Computed values

Compound	Symmetry	Case	Method	Remark	Work function φ [eV]
Ru4CuAl5	-	(110) film, about 9 Å thick ({310} on the underlying cubic axes), with Pt for the outermost Ru	DFT (LDA)	-	4.7
tetragonal HfZrCN (100)	I-4m2, No. 119	11.5 Å film	DFT-PBEsol	-	2.9
Ag4ZnIn2	C2/m	(100) surface, 5.8 Å film	DFT-r2SCAN	-	4.1
L10 VPt (110)	-	9.4 Å film	WC	-	4.8
monoclinic ScHf2Zr3N6 (010)	C2/m, No. 12	9.6 Å film	DFT-PBEsol	-	3.0
monoclinic NiCr2S4 (001)	C2/m, No. 12	5.1 Å film	DFT-r2SCAN	doubtful	5.6
orthorhombic Mg3PdAu (110)	Cmcm, No. 63	9.0 Å film	DFT-r2SCAN	-	3.8
orthorhombic Ti2C (100)	Pnma, No. 62	9.9 Å film	r²SCAN+D3(BJ)-ATM	-	2.6
hexagonal Sc3Pt3CuGe2 (10-10)	P-62m, No. 189	22.7 Å film	HISS	-	4.0
Fe4GaAl5	P4/mmm	(110) surface, 6.2 Å film	HSE12	doubtful	4.2
rhombohedral Sr2NiGe (11-20)	R3m, No. 160	10.5 Å film	TM	-	2.8
orthorhombic MnFeB3 (001)	Cmcm, No. 63	10.3 Å film	DFT-HSE06	-	5.0